Computed values

r²SCAN predicts that H interstitial in an amorphous In-Ge mixed oxide (In:Ge = 5:1 by moles of metal) (155-atom model no. 2, EF = E_CBM, chemical potential from ½H2) (remark: a learned potential made the glass; not checked against measurements; includes a lasting rearrangement of the glass) has a formation energy at the energetically preferred site for a hydroxyl beside a pair of trapped electrons, net charge -1 of 0.13 eV.
DD-RSH-CAM predicts that Au on Ga's site in GaAl7N8 in Cm (an ordered alloy) has a photoluminescence linewidth at 300 K for recombination of a valence-band hole with the defect in charge state -2 of 0.51 eV.